Simulation summary

Compound & Symmetry & Case & Functional & Result & lab value \\
\hline
GaInS & Cmcm & - & r2SCAN+rVV10 & theoretical density 5.20 g/cm³; formation energy with respect to competing phases 158 meV atom⁻¹; atomisation energy per atom 3.28 eV/atom; density of states at the Fermi level 0.23 per eV per atom & - \\
Zr$_{2}$InSiN$_{5}$ & C2/c & - & r²SCAN & theoretical density 5.89 g/cm³; formation energy with respect to competing phases 26 meV atom⁻¹; atomisation energy per atom 5.98 eV/atom & - \\
BiAg$_{2}$IO$_{6}$ & R$\bar{3}$ & - & r2SCAN+rVV10 & theoretical density 8.02 g/cm³; formation energy with respect to competing phases 28 meV atom⁻¹; atomisation energy per atom 3.32 eV/atom & - \\
BeBa$_{2}$N$_{2}$ & C2/m & - & r²SCAN & theoretical density 5.23 g/cm³; formation energy with respect to competing phases 51 meV atom⁻¹; atomisation energy per atom 4.33 eV/atom & - \\
TiW2Ni & P4/nmm & - & r²SCAN & theoretical density 13.45 g/cm³; formation energy with respect to competing phases 37 meV atom⁻¹; atomisation energy per atom 6.50 eV/atom; density of states at the Fermi level 0.60 per eV per atom & - \\
SnCa$_{2}$S$_{4}$ & P$\bar{4}$ & - & r2SCAN+rVV10 & theoretical density 2.89 g/cm³; formation energy with respect to competing phases 82 meV atom⁻¹; atomisation energy per atom 4.45 eV/atom & SnCa2S4 (orthorhombic, Pnma): density 2.9256 g/cm³ (calculated from X-ray cell) \\
Si2BP & I-42d & - & r²SCAN & theoretical density 2.68 g/cm³; formation energy with respect to competing phases 36 meV atom⁻¹; atomisation energy per atom 4.93 eV/atom & - \\
BiAuW$_{5}$ & Pmm2 & non-spin-polarized & r²SCAN & theoretical density 16.87 g/cm³; atomisation energy per atom 6.46 eV/atom; density of states at the Fermi level 0.397 per eV per atom & - \\
CaCu$_{2}$B$_{2}$O$_{6}$ & I$\bar{4}$2m & - & r2SCAN+U & theoretical density 3.77 g/cm³ & - \\
Mo$_{2}$Nb$_{3}$C & P2$_{1}$/m & - & r²SCAN & theoretical density 8.85 g/cm³; formation energy with respect to competing phases 59 meV atom⁻¹; atomisation energy per atom 6.65 eV/atom; density of states at the Fermi level 0.54 per eV per atom & - \\
FeCoGe2 & P6/mmm & - & r²SCAN & theoretical density 7.70 g/cm³; formation energy with respect to competing phases 86 meV atom⁻¹; atomisation energy per atom 4.32 eV/atom; density of states at the Fermi level 0.45 per eV per atom & - \\
FeCsO$_{2}$ & Cc & - & r2SCAN+U & theoretical density 4.94 g/cm³; formation energy with respect to competing phases -107 meV atom⁻¹ & - \\
CoMo$_{12}$Ta$_{3}$ & Pm$\bar{3}$m & - & r²SCAN & theoretical density 11.51 g/cm³; formation energy with respect to competing phases 87 meV atom⁻¹; atomisation energy per atom 6.03 eV/atom; density of states at the Fermi level 0.60 per eV per atom & - \\
W$_{3}$In$_{2}$N$_{6}$ & Cm & - & r²SCAN & theoretical density 11.12 g/cm³; atomisation energy per atom 5.39 eV/atom & - \\
Zr4PtGa3 & Imm2 & - & r²SCAN & theoretical density 8.27 g/cm³; formation energy with respect to competing phases 44 meV atom⁻¹; atomisation energy per atom 5.42 eV/atom; density of states at the Fermi level 0.63 per eV per atom & - \\
Mn$_{3}$MoAs$_{3}$ & C2/m & - & r2SCAN+rVV10 & theoretical density 7.11 g/cm³; atomisation energy per atom 4.01 eV/atom; density of states at the Fermi level 0.383 per eV per atom & - \\
yttrium phosphide & P$\bar{6}$m2 & - & r2SCAN+rVV10 & theoretical density 4.25 g/cm³; atomisation energy per atom 5.46 eV/atom; density of states at the Fermi level 0.031 per eV per atom & YP (Fm-3m): density 4.388 g/cm³ (X-ray), cohesive energy 1051 kJ/mol, or 5.446 eV per atom (heats of formation) \\
Re2MnB & Cmcm & - & GGA-PBEsol & theoretical density 16.08 g/cm³; density of states at the Fermi level 0.70 per eV per atom & - \\
In$_{2}$MnZnCu$_{2}$O$_{6}$ & Pm & - & r2SCAN+U & theoretical density 5.91 g/cm³; formation energy with respect to competing phases 122 meV atom⁻¹; density of states at the Fermi level 0.07 per eV per atom & - \\
FeCs$_{3}$I$_{3}$Br$_{2}$F & Pc & - & r2SCAN+U & theoretical density 4.12 g/cm³; formation energy with respect to competing phases 74 meV atom⁻¹ & - \\
LaGa3O3 & P21/m & - & r²SCAN & theoretical density 5.02 g/cm³; formation energy with respect to competing phases 157 meV atom⁻¹; atomisation energy per atom 4.96 eV/atom & - \\
trigonal Bi2IrTe5 & No. 164 & - & r2SCAN+rVV10 & theoretical density 8.48 g/cm³; formation energy with respect to competing phases 66 meV atom⁻¹; atomisation energy per atom 3.38 eV/atom; density of states at the Fermi level 0.18 per eV per atom & - \\
Y$_{2}$CaTe$_{4}$ & P2/m & - & r2SCAN+rVV10 & theoretical density 5.06 g/cm³; formation energy with respect to competing phases 13 meV atom⁻¹; atomisation energy per atom 4.73 eV/atom & - \\
Os$_{2}$FeTi & Fm$\bar{3}$m & - & r²SCAN & theoretical density 14.39 g/cm³; atomisation energy per atom 6.65 eV/atom; density of states at the Fermi level 0.73 per eV per atom & - \\